Computed values

optB88-vdW run on CsLuCdSe3 (Cmcm) finished: energy of formation = -1.4 eV/atom
SevenNet-0 (machine-learned potential) run on ordered Hf₀.₁₂₅Zr₀.₁₂₅Ti₀.₇₅N (Fmmm, No. 69) finished: energy of formation = -1.8 eV/atom
PBEsol run on FePt₆Ag (I4/mmm, No. 139) finished: energy of formation = -0.1 eV/atom
r2SCAN run on Fe₃Co₃Ni (Fmm2, No. 42) finished: energy of formation = -0.1 eV/atom
PBEsol run on WRuCu (I4mm, No. 107) finished: energy of formation = 0.2 eV/atom
PBEsol run on VMn₄Mo₅ (P4/mmm, No. 123) finished: energy of formation = 0.1 eV/atom
PBEsol run on K₂H₄CoS₂O₁₀ (P-1, No. 2) finished: energy of formation = -1.5 eV/atom
PBEsol run on PbCd5Se4Te2 (P3m1) finished: energy of formation = -0.4 eV/atom